Simulation summary

niobium monocarbide (space group No. 187) / r2SCAN / B_0 279 GPa; vs experiment: NbC (Fm-3m): bulk modulus 296 GPa
(010)-oriented CuNiLaCa surface (space group No. 38), thickness t = 5.9 Å / SevenNet-l3i5 (machine-learned potential) / γ_surf 0.8 J/m2
InCuAgMg (space group No. 216) / PBEsol / atomic volume 17 Å³ per atom
(100)-oriented Al4Ni2CoIr surface (space group No. 107), thickness t = 8.0 Å / HSE06 (remark: doubtful: it includes the strain energy of another functional's geometry) / γ_surf 2.0 J/m2
TlHClBr (space group No. 8) / HSE06 (remark: doubtful: it includes the strain energy of another functional's geometry) / formation energy -0.7 eV atom⁻¹
(010)-oriented InZnNO surface (space group No. 26), thickness t = 11.6 Å / HSE06 / mean nearest-neighbor separation 1.975 Å / z_max − z_min of the slab's atomic positions 10.12 Å / closest atom–atom distance 1.861 Å
(111)-oriented RhIr3 surface (space group No. 221), thickness t = 4.4 Å / PBEsol / E_vac − E_F 5.5 eV
InZr3 (space group No. 194) / MACE-MPA-0 (machine-learned potential) (remark: without LO-TO splitting) / ω_max(Γ) 141 cm⁻¹
(0001)-oriented Sn2AuNi2Sb2 surface (space group No. 166), thickness t = 8.8 Å / LDA / electronic DOS in a window of about ±0.2 eV centered on the Fermi energy 0.644 states/eV per atom
Ta8GeS15 (space group R3m) / OFR2 / electronic DOS in a window of about ±0.4 eV centered on the Fermi energy 0.516 states/eV per atom
VScAs2O8 (space group No. 12) / PBEsol / net magnetic moment μ 0.2 Bohr magnetons per atom
Mn2MgP2O8F2 (space group No. 1), neutral magnesium on the manganese site (Mg_Mn) (site 1 of 2), 30-atom simulation cell, with respect to the elemental phases / PBEsol / defect formation energy -2.9 eV
(001)-oriented BiPdMg4 surface (space group No. 15), thickness t = 10.5 Å / r2SCAN / γ_surf 0.8 J/m2
Hf4Sr4O11 (space group No. 25) / PBEsol / formation energy -3.2 eV atom⁻¹
ordered Cd0.5Zn0.5S0.5Se0.5 (space group No. 156), neutral selenium vacancy defect (Vac_Se) (site 1 of 4), 48-atom simulation cell, with respect to the elemental phases / PBEsol / defect formation energy 2.0 eV
Al3N2As (space group P3m1), neutral N vacancy (site 3 of 4), 36-atom cell / r2SCAN / electronic DOS in a window of about ±0.4 eV centered on the Fermi energy 0.172 states/eV per atom
(100)-oriented Al4Ti2Y surface (space group No. 139), thickness t = 3.4 Å / r2SCAN / mean nearest-neighbor separation 2.635 Å / z_max − z_min of the slab's atomic positions 2.655 Å / closest atom–atom distance 2.386 Å
Cu2Sb-type MnAlGe (space group P4/nmm), Sb substituting for Al, 1 in 8 / r2SCAN+rVV10 / electronic DOS in a window of about ±0.4 eV centered on the Fermi energy 0.417 states/eV per atom / spin polarisation of the electronic states near the Fermi level 14.70 % / total spin moment per cell 21.63 μB / maximum local spin moment 2.999 μB
Ti5CuAl4 (space group P4/mmm) / r2SCAN / calculated E_gap 0.0 eV
akimotoite (magnesium metasilicate), iron at the silicon position (Fe_Si), 7.14% Fe-doped / r2SCAN (remark: doubtful: the run may have ended in a false, metastable or unconverged electronic or spin state) / lattice parameter along the a axis 4.751 Å / unit-cell edge length c 13.57 Å / ⟨d⟩ from the doped site to its 6 NNs 1.916 Å / per-atom volume change ΔV/V_0 0.923 %
(10-10)-oriented GaCu2AgSc4 surface (space group No. 166), thickness t = 6.7 Å / r2SCAN+D3(BJ) / E_vac − E_F 3.4 eV
(110)-oriented TlKCl2 surface (space group No. 225), thickness t = 10.6 Å / LDA / EA 2.4 eV
NbSrO3 (space group No. 167), neutral oxygen vacancy defect (Vac_O), 40-atom simulation cell, with respect to the elemental phases / MACE-MPA-0 (machine-learned potential) / defect formation energy 5.6 eV
Al6Pd5 (space group No. 12) / PET-MAD-S 1.6 (machine-learned potential) / lowest zone-centre optic mode frequency (negative when imaginary) 98.45 cm⁻¹
CASN (space group No. 4), neutral silicon vacancy defect (Vac_Si), 36 atoms per supercell / HSE06 / mean radial displacement of the defect's first coordination shell (positive outward) 0.252 Å / largest displacement magnitude among host-lattice atoms 0.397 Å
Ni8Ru (space group No. 139) / LDA / electronic DOS in a window of about ±0.4 eV centered on the Fermi energy 1.580 states/eV per atom / spin polarisation of the electronic states near the Fermi level -27.43 % / maximum local spin moment 0.878 μB
(110)-oriented Rh4Mo surface (space group No. 87), thickness t = 12.8 Å / r2SCAN / electronic DOS in a window of about ±0.2 eV centered on the Fermi energy 1.141 states/eV per atom
(001)-oriented Ir2Si surface (space group No. 62), thickness t = 11.5 Å / LDA / electronic DOS in a window of about ±0.2 eV centered on the Fermi energy 0.642 states/eV per atom
GaIn5Se3S3 (space group No. 156), silicon at the gallium position (Si_Ga), 1 of 4 replaced / r2SCAN+rVV10 (remark: doubtful: the moment doesn't fit the electron count, so bands are partly filled on this k-mesh) / total spin moment per cell 0.777 μB / maximum local spin moment 0.102 μB
ordered BaMg0.5Cd0.5 (space group No. 123) / PET-OMat-S (machine-learned potential) / B_0 16 GPa
InGeTe3 (space group No. 162), 2D sheet, 2L / PBEsol+D3(BJ) / EA 4.6 eV
(010)-oriented Au2Rb4O surface (space group No. 12), thickness t = 8.7 Å / vdW-DF-cx (remark: doubtful: it includes the strain energy of another functional's geometry) / γ_surf 0.3 J/m2